V₃SiC(001) surface (Pnma), 22.2 Å thin film | HSE (remark: doubtful: it includes the strain energy of another functional's geometry) | surface energy γ: 2.9 J/m2
Li2PdBr6 (P-31m), sheet, 1 layer | HSE06+D3 | VBM depth below vacuum: 7.8 eV
Pd₃PtAs (C2/m) | vdW-DF (remark: doubtful: it includes the strain energy of another functional's geometry) | ΔE_f: -0.1 eV per atom
Cd₂Zn₂SSeTe₂ (Amm2) | HSE | theoretical VBM–CBM gap: 1.5 eV
InZnHf₂(110) surface (P4/mmm), 10.7 Å thin film | r²SCAN | nearest-neighbor distance averaged over all atoms: 2.915 angstrom | vertical distance between the film's topmost and bottommost nuclei: 9.077 angstrom | shortest interatomic contact: 2.846 angstrom
V3S5 (P-1), Hf substituting for V (site 2 of 4), 1 in 12 | BEEF-vdW (remark: doubtful: it includes the strain energy of another functional's geometry) | substitutional energy: -1.5 eV
AgGa4Al3 (C2/m), (010) surface, 4.3 Å film | r²SCAN+SOC | theoretical VBM–CBM gap: 0.0 eV
BiAs3S6 (P21/m) | rVV10 | theoretical VBM–CBM gap: 0.9 eV
GaSn₂CuO₄ (C2/m), neutral Cu on the Sn site, 32-atom simulation cell | r²SCAN | total magnetic moment per cell: 1 μB | maximum local spin moment: 0.585 μB
alpha-technetium(III) chloride, Ru dopant on a Tc site, 1 of 6 replaced | HSE06+D3(BJ) (remark: doubtful: the cells may be in different spin or electronic states, so their differences needn't come from the stated change) | theoretical maximum bandgap in the neighbourhood of the Fermi energy: 1.653 eV | theoretical E_LUMO − E_HOMO: 1.653 eV | maximum local spin moment: 1.299 μB
Au₂Ba₅O₈ (I4/mmm), neutral interstitial O, 30-site supercell, all Δμ = 0 relative to the elemental phases | r²SCAN | formation energy: 0.7 eV
La₅SiTe₄ (I4/m) | MACE-MPA-0 (machine-learned potential) | lowest ω_opt(Γ) (< 0 if imaginary): 52.70 1/cm
Al₂Cu₂Ni (R3m), Sn dopant on an Al site (next to 6 Al and 6 Cu), 1 of 14 replaced | HSE | density of states within about 0.4 eV of the Fermi energy: 0.311 states/eV per atom
hafnium(IV) sulfide (HfS₂) (Fd-3m) | GGA-PBEsol | incompressibility: 45 GPa [experiment: HfS2 (P-3m1): bulk modulus 31.9 GPa]
C54-titanium disilicide, Li dopant on a Ti site, doped with 12.5% lithium | GGA-PBEsol | density of states within about 0.4 eV of the Fermi energy: 0.393 states/eV per atom
BaNiGa2 (Cmcm), (001) surface, 7.1 Å film | r²SCAN+rVV10 (remark: doubtful: it includes the strain energy of another functional's geometry) | surface energy γ: 1.0 J/m2
Zn₄CuHf₅ (P4/mmm) | optB88-vdW | density of states within about 0.4 eV of the Fermi energy: 0.671 states/eV per atom
Sc₅RbTe₇Se (Cm) | PET-OMat-S (machine-learned potential) | volume per atom: 32 Å³/atom
MoTa₃As₃P (Cm), neutral missing Ta atom (site 1 of 3), 24-atom simulation cell | r²SCAN | density of states within about 0.4 eV of the Fermi energy: 0.333 states/eV per atom
Cu3AsSe4 (I-42m), Ta substituting for Cu (site 2 of 2), 1 in 15 | r²SCAN+SOC | density of states within about 0.4 eV of the Fermi energy: 0.367 states/eV per atom
As₂Te₅ (C2/m) | HSE06+D3(BJ) | density of states within about 0.4 eV of the Fermi energy: 0.077 states/eV per atom
Zr3VTe8 (R-3m), Bi substituting for Te (next to 1 V and 2 Zr), 1 in 16 | r²SCAN+D3(BJ) (remark: doubtful: it includes the strain energy of another functional's geometry) | substitutional energy: 1.6 eV
SrHfO3 (Pnma), Ca substituting for Hf, 1 in 8 | MS0 (remark: doubtful: it includes the strain energy of another functional's geometry) | substitutional energy: 8.1 eV
Cu₂Pt₅NiFe₄ (I4/mmm) | GAM | magnetization M: 1.2 Bohr magnetons per atom
NiRh₂Ti (P4/mmm), Al dopant on a Ni site, 1 of 8 replaced | HISS | density of states within about 0.4 eV of the Fermi energy: 0.546 states/eV per atom
Sn₃CaSe₄ (Cmmm), neutral missing Sn atom (site 2 of 2), 32-site supercell, all Δμ = 0 relative to the elemental phases | LDA (remark: doubtful: it includes the strain energy of another functional's geometry) | formation energy: 1.6 eV
SrV2O6 (C2/m) | GGA-PBEsol | incompressibility: 69 GPa
AlAuTi(11-20) surface (P6₃/mmc), 6.6 Å thin film | HSE | work function Φ: 4.8 eV
Rb2NiCl5 (I4mm) | GGA-PBEsol | ΔE_f: -1.3 eV per atom
Cu₂BaSb₂Se₆(010) surface (P-1), 20.4 Å thin film | GGA-PBEsol | VBM depth below vacuum: 5.3 eV
Al₆CuNiPt₂(11-20) surface (P3m1), 4.1 Å thin film | LDA (remark: doubtful: it includes the strain energy of another functional's geometry) | surface energy γ: 1.8 J/m2
Ni₃Pt₄Fe(100) surface (I4/mmm), 5.7 Å thin film | GGA-PBEsol | density of states within about 0.2 eV of the Fermi energy: 1.471 states/eV per atom | spin polarization near E_F: -27.88 % | maximum local spin moment: 3.237 μB